Calculations on the reaction Hf(OtBu)4 → C16H35HfO4* + H* (by C-H scission; Hf(OtBu)4 = tetrakis(tert-butoxo)hafnium) at a full inhibitor layer of trimethoxy(propyl)silane (bound by Si(nPr)(OMe)3 → SiC6H15O3* + ½ H2; 1.9 per nm²), less one molecule per cell, on clean (0001) surface of ruthenium (1.57 nm² cell) with r2SCAN+rVV10 yield a qB(reacting Ru, TS) from Bader charge analysis of 0.08 e, a qB(reacting C, TS) from Bader charge analysis of -0.17 e and a qB(reacting H, TS) from Bader charge analysis of -0.07 e.